Simulation summary

## intermetallic Ca2GaSn (P4/mmm, #123)
PET-OMat-S (machine-learned potential) results
remark: without LO-TO splitting
ω_max(Γ): 206 cm⁻¹

## intermetallic MgScRhSn (F-43m, #216)
PET-OMAD-S (machine-learned potential) results
remark: without LO-TO splitting
ω_max(Γ): 257 cm⁻¹

## gold aluminum telluride AuAlTe2 (I-42d, #122), at the lattice parameters of AuGaTe2
GGA-PBEsol results
remark: without LO-TO splitting
ω_max(Γ): 307 cm⁻¹

## intermetallic Pt2AgAu (P2/m, #10)
HSE results
remark: without LO-TO splitting
ω_max(Γ): 198 cm⁻¹

## LiSr2AgSb2 (P-6m2)
GGA-PBEsol results
remark: without LO-TO splitting
ω_max(Γ): 371 cm⁻¹

## PtLaAsF (P4/nmm, #129)
PET-MAD-S 1.6 (machine-learned potential) results
remark: doubtful: it relaxed to a cell whose proportions differ from the given one's by over 8%; without LO-TO splitting
ω_max(Γ): 252 cm⁻¹

## Hf5S3Se5Te2 (P3m1), +4.5% biaxial strain in the (0001) plane, other dimensions held
r2SCAN+D3(BJ) results
remark: without LO-TO splitting
ω_max(Γ): 284 cm⁻¹

## ZnCd5Se2Te4 (P3m1)
GGA-PBEsol results
remark: without LO-TO splitting
ω_max(Γ): 189 cm⁻¹

## LaZnSi (Imma)
GGA-PBEsol results
remark: without LO-TO splitting
ω_max(Γ): 388 cm⁻¹

## copper zinc iodide Cu2ZnI4 (I-42m, #121)
HSE results
remark: without LO-TO splitting
ω_max(Γ): 169 cm⁻¹

## fluorite-type NiSi2
r²SCAN results
remark: without LO-TO splitting
ω_max(Γ): 334 cm⁻¹

## Cd5S4Se (R3m, #160), at p = 2 GPa
Stillinger-Weber (force field) results
remark: without LO-TO splitting
ω_max(Γ): 388 cm⁻¹